Calculated properties

Compound	Symmetry	System	Functional	Result
Zr6CoIn2	P-62m, No. 189	-	HSE06	min. optical phonon freq. at Γ (imag. as negative) 68.55 cm-1
ordered GeS0.4Se0.4Te0.2	R3m, No. 160	-	PET-MAD-S 1.6 (machine-learned potential)	min. optical phonon freq. at Γ (imag. as negative) 39.11 cm-1
CaCuO2	P4/mmm	+3% biaxial strain in the (100) plane, other dimensions held	SOGGA	min. optical phonon freq. at Γ (imag. as negative) 54.25 cm-1
BaO3	Aea2, No. 41	-	PBE0+SOC	min. optical phonon freq. at Γ (imag. as negative) 54.99 cm-1
ordered Cd0.75Hg0.25S0.5Se0.5	R3m, No. 160	+2.25% [0001]/[11-20] shear strain	r²SCAN	min. optical phonon freq. at Γ (imag. as negative) 19.92 cm-1
MgC2	P4_2/mnm, No. 136	(001) biaxial strain, ε_∥ = +1%, ε_⊥ = 0	PBEsol	min. optical phonon freq. at Γ (imag. as negative) -99.70 cm-1; one-third of the trace of the high-frequency dielectric tensor 4.219; isotropically averaged refractive index n(λ → ∞) 2.054; birefringence n_∥ − n_⊥ relative to the optic axis -0.170
Ba3SrNb2O9	P-3m1, No. 164	ε = +3% along [11-20], all other strain components zero	PBEsol	min. optical phonon freq. at Γ (imag. as negative) -109.1 cm-1; one-third of the trace of the high-frequency dielectric tensor 4.524; isotropically averaged refractive index n(λ → ∞) 2.127
NiZnAl	Imma, No. 74	-	PBEsol	min. optical phonon freq. at Γ (imag. as negative) 21.62 cm-1